Calculated properties

r2SCAN+U predicts that Li5Ni2O12P3 in P-1 has a thermal-conductivity-weighted median phonon mean free path Λ_50 at room temperature (Boltzmann transport, r2SCAN with Hubbard U) of 12.6 nm and a four-phonon contribution to the total scattering rate of heat-carrying phonons at room temperature (BTE, r2SCAN+U) of 14.4 %.
r2SCAN meta-GGA gives Mg4O5V in C2/m a max. atomic moment of 2.15 μ_B, a μ_0M of 0.00 T and an energy change from FM to the most stable non-FM ordering of -182 meV per magnetic atom.